Calculated properties

| Formula | Space group | System | Functional | Remark | Result |
|---|---|---|---|---|---|
| amorphous Ni54Al36O10 | - | melt-quenched | PBEsol | its elements have begun to separate, so it may depend on the cell's size; a learned potential made the glass | typical distance from O to the nearest O 2.54 Å; typical distance from O to the nearest Al 1.79 Å; typical distance from O to the nearest Ni 2.70 Å; typical distance from Al to the nearest Al 2.73 Å; typical distance from Al to the nearest Ni 2.36 Å; typical distance from Ni to the nearest Ni 2.38 Å |
| α-quartz SiO2 | P3221 | C on O's site next to interstitial K, net spin 2 μB at charge +1 and 1 μB at charge 0, in a metastable form at charge +1 | r2SCAN + one-dimensional multiphonon theory with HSE06 coupling | one vibration describes it poorly; from an extrapolated curve; near or past the s-wave limit, so it only shows fast capture; such values missed their lab check badly, and real capture can be far faster | direct multiphonon capture cross-section at 300 K (hole capture at charge 0) 1.5e-14 cm² |
| clean W(110) surface | - | one impact of a neutral 50 eV Ar atom, impact at θ$_{i}$ = 30°, aimed 0.55 Å off the topmost W and 0.63 Å off W lying 2.1 Å below the top, slab held at 0 K, depths counted downward from the highest host atom, negative above it | r2SCAN molecular dynamics | one trajectory, not a mean | kinetic energy of the projectile (at 0.8 fs) 50.02 eV; kinetic energy of the projectile (at 5 fs) 49.99 eV; kinetic energy of the projectile (at 9.2 fs) 49.81 eV; kinetic energy of the projectile (at 13.4 fs) 49.25 eV; kinetic energy of the projectile (at 17.6 fs) 46.78 eV; kinetic energy of the projectile (at 22.2 fs) 26.79 eV |
| aqueous cleavage of the Ge-Ge bond of Ge(OH)-Ge at a corner of a ten-atom cage cut from germanium and capped with H, as on a (111) face (a cluster model of germanium) by F⁻ | - | 1 M etchant, +3 explicit H2O, direct reaction, no adduct formed | PBE0-D3(BJ)/SMD//B3LYP-D4 | this method missed its lab check | Gibbs energy of the reactant complex relative to the separated reactants (25 °C) 24.1 kJ/mol; Gibbs energy of the intermediate relative to the separated reactants (with the bond broken and a new group on the center, 25 °C) 107.2 kJ/mol; Gibbs energy of the second transition state relative to the separated reactants (H transfer, 25 °C) 140.4 kJ/mol; Gibbs energy of the product complex relative to the separated reactants (25 °C) 74.9 kJ/mol |
| Si-I | - | Se$_{Si}$–Au$_{Si}$ center, charge +2, spin 1/2, about Cs symmetry, nucleus: Si with 3 Si at 2.32 to 2.35 Å and 1 Au at 2.41 Å, with the most spin | PBEsol on HSE06 geometries | the isotropic part lacks core polarization | isotropic ²⁹Si hyperfine coupling a -46.6 MHz; axial ²⁹Si hyperfine coupling b (A∥ = a + 2b) -21.8 MHz |
| protolytic elimination of HCl from MoOCl$_{4}$ + HBr to form MoOBrCl$_{3}$ in the gas phase | - | - | ωB97X-D3(BJ) | - | reaction entropy at 298 K and 1 bar 10.9 J/(mol K); zero-point contribution to the reaction enthalpy 0.5 kJ/mol |
| electron-attachment-induced ligand dissociation of gaseous MoCl$_{5}$(py) into MoCl$_{5}$⁻ and py | - | py: pyridine | ωB97M-V//ωB97X-D3(BJ) | not checked against measurements; far from the other functionals | thermochemical threshold energy at 0 K -3.29 eV |
| the reaction Si3H8* → SiH3SiH2SiH2* + H* on Si-terminated tetragonal WSi2(112) precovered with 12.9 O per nm² | - | 1.24 nm² cell | harmonic transition-state theory on rev-vdW-DF2 | this method missed its lab check on clean surfaces' barriers; the surface itself rearranges; it may split as it lands; may include a further rebuilding of the surface | log10 of the forward rate constant in s⁻¹ (200 °C) 0.0; log10 of the forward rate constant in s⁻¹ (300 °C) 2.2; log10 of the forward rate constant in s⁻¹ (400 °C) 3.8 |
| Hf$_{0.5}$Zr$_{0.5}$O$_{2}$/SiO$_{2}$ gate stack on Si(001) | - | O atom (bonded to 3 Zr at 2.04 to 2.48 Å; 2.4 Å from the defect's centre; 3.7 Å into the amorphous Hf0.5Zr0.5O2 from the SiO2/Hf0.5Zr0.5O2 interface nearest the channel's lower face) at an O vacancy (charge 0; 2.8 Å into the amorphous Hf0.5Zr0.5O2 from the SiO2/Hf0.5Zr0.5O2 interface nearest the channel's lower face) in a stack | HSE06 | one small model of the interface | intrinsic-atomic-orbital (IAO) charge of O (ground state) -0.80 e |
| calcium-doped zinc blende ZnS, 16.7 at.% on the cation sublattice | - | fully relaxed Zn$_{40}$Ca$_{8}$S$_{48}$ supercell, one special quasi-random structure | r²SCAN | not checked against measurements | lattice constant a 5.529 Å |
| Si$_{2}$H$_{6}$* → SiH$_{3}$SiH$_{2}$* + H* on F-precovered, Si-terminated tetragonal MoSi$_{2}$(112) (16.9 F/nm²) | - | 1.24 nm² of surface per periodic cell | rev-vdW-DF2 | this method missed its lab check on clean surfaces' barriers; the layer has a lower arrangement that the search missed; the surface itself rearranges; the layer rearranges into a higher form than its reference, and a lower one may exist; may include a further rebuilding of the surface | energy of the transition state relative to the gas-phase reactant 0.99 eV; energy of the transition state less that on the clean surface, both relative to the gas 0.96 eV |
| gaseous VO | - | name: vanadium monoxide | binary-encounter-Bethe (BEB) theory on G0W0 levels//ωB97X-D3(BJ) | not checked against measurements | total electron-impact ionization cross section at 8 eV 0.0967 Å²; total electron-impact ionization cross section at 10 eV 0.535 Å²; total electron-impact ionization cross section at 12 eV 0.981 Å²; total electron-impact ionization cross section at 15 eV 1.97 Å²; total electron-impact ionization cross section at 20 eV 3.26 Å²; total electron-impact ionization cross section at 30 eV 4.76 Å² |
| amorphous 2:1:1 indium-gallium-zinc oxide | - | Zn atom (bonded to 4 O at 1.92 to 2.10 Å), no defects, quench #8 | r²SCAN | such values missed their lab check; a learned potential made the glass | quadrupole coupling C_Q of ⁶⁷Zn 26.7 MHz; field-gradient asymmetry η 0.36 |
| 4H-SiC | P6$_{3}$mc | Ti$_{Si}$–F$_{C}$ center, 4H polytype, charge -1, on the C site with 4 Si at 1.89 Å and the Si site with 4 C at 1.89 to 1.90 Å, atom: Si with 1 F at 1.60 Å and 3 C at 1.83 to 1.84 Å, 1.6 Å from the defect | PBEsol ΔSCF on r2SCAN geometries | such values missed their lab check; the frozen core may make Si's shifts 10 to 20% too large | core-level Si 2p binding-energy shift (relative to the same site in the perfect crystal) 0.44 eV; core-level Si 2p binding-energy shift (relative to the mean over Si's sites in the perfect crystal) 0.42 eV |
| the aqueous cleavage of the Si-Si bond of SiH2(OH)-SiH3 (a cluster model of silicon) by F⁻ with NH4⁺ | - | 3 further explicit waters, etchant at 1 mol/L, its parts already together, associative path | ωB97M-V/C-PCM//B3LYP-D4 | this method missed its lab check; the change with temperature is unreliable | log10 of the Eyring rate per bond in s⁻¹ (80 °C, 1 mol/L of preassociated etchant) 3.6 |
| cubic GaAs | - | Be$_{Ga}$–As$_{Ga}$ center, ground-state structure at each charge state q | r²SCAN | - | relaxation volume (charge 0) -5.2 Å³; slope of the formation energy with tensile biaxial strain in the (001) plane (charge 0) 27 meV/%; slope of the formation energy with tensile strain under uniaxial stress along [110] (charge 0, minimum over orientations) 9 meV/%; slope of the formation energy with tensile strain under uniaxial stress along [110] (charge 0, maximum over orientations) 18 meV/% |